monoclinic Co$_{2}$GeS$_{2}$Se (space group P2$_{1}$), (001)-oriented surface, 11.1 Å thick film
functional: DFT-PBEsol
ionization energy: 5.13 eV

hexagonal SnMn$_{3}$ (space group P6$_{3}$/mmc), (0001)-oriented surface, 4.3 Å thick film
functional: DFT-PBE
average nearest-neighbor distance: 2.642 Å
slab thickness between the outermost nuclei: 2.973 Å
shortest interatomic distance: 2.601 Å